First-principles data

Within DFT (PBEsol), a single Ru adatom on the Ru_0.75Ga_0.25 surface alloy on Ru(0001) (alloyed in the top layer only) (remark: functionals disagree on its spin; the added element's arrangement is assumed) is found to have a distance to the nearest Ru atom (at its lowest site) of 2.34 Å, a height above the clean surface's outermost atom (at its lowest site) of 1.42 Å, a Bader charge (at its lowest site) of -0.06 e and a magnitude of its Hirshfeld spin moment (at its lowest site) of 0.00 μB.
the nonpolar orthorhombic Pbcn polymorph of HfO2 in which V occupies 6.25% of the metal positions and N occupies 3.12% of the anion positions (no applied stress, one SQS realization with cell contents Hf30V2O62N2) was studied in DFT-LDA (remark: not checked against measurements), where its shortest edge of the pseudocubic cell equals 4.865 Å, its middle edge of the pseudocubic cell equals 5.110 Å and its longest edge of the pseudocubic cell equals 5.622 Å.
Within RPBE//r2SCAN+rVV10, the etch step Cl2(g) → Cl (near the surface, with no covalent bond to it) + Cl (on a further Si), with none of the surface's bonds parted (the first reaction of Cl2 near the Si-Ge back bond of (*Ge)SiCl3; once the site has reacted with 2 Cl2; Ge in place of three of the site's Si neighbours) on Si(100)-(2×1), with one Cl on each dimer atom (1.18 nm² cell) (remark: not checked against measurements; includes the strain of a crowded layer; the product is barely a minimum) is found to have a reaction energy (from the separated reactants to the product) of 2.00 eV.
monoclinic (P21/c) HfO2 with Lu on 3.12% of the cation sites and Ta on 3.12% of the cation sites (stress-free, one quasi-random Hf30LuTaO64 cell) was studied in hybrid DFT (HSE06) (remark: not checked against measurements), where its shortest edge of the pseudocubic cell equals 5.129 Å, its middle edge of the pseudocubic cell equals 5.175 Å and its longest edge of the pseudocubic cell equals 5.304 Å.